Calculated properties

With RPBE at r²SCAN's lattice, we obtain for the complex formed by a substitutional Ga dopant and a F interstitial in Si (C1-symmetric defect with net charge 0) a F–Si bond length at the defect (64-site supercell, single k-point) of 1.683 Å.
With PBEsol at r²SCAN's lattice, we obtain for F on O's site next to interstitial F in α-quartz SiO2 in P3221 (charge 0, C1 symmetry) a shortest F–Si bond length at the defect of 1.591 Å and a 2nd smallest bond length r(F–Si) at the defect centre of 1.598 Å.
With HSE06 at r²SCAN's lattice, we obtain for substitutional F on the C site in 4H-SiC (4H, q = 0, Cs symmetry) a F–Si bond length at the defect of 1.652 Å.